{"compound": "the reaction CCHCHCHCO* → CHCHCHC* + CO* on Rh(100)", "method": "optB88-vdW//rev-vdW-DF2", "remark": "the same calculation in rev-vdW-DF2 missed its lab check", "activation barrier relative to the adsorbed reactant [eV]": 0.38}
{"compound": "CH3OH* → CH2OH* + H* on acac-precovered Ir(111) (1.9 acac/nm²)", "system": "1.61 nm² cell, acac: acetylacetonate", "method": "optB88-vdW//rev-vdW-DF2", "remark": "the same calculation in rev-vdW-DF2 missed its lab check on clean surfaces' barriers", "activation barrier relative to the adsorbed reactant [eV]": 0.74, "reverse activation barrier from the separately adsorbed products [eV]": 0.82}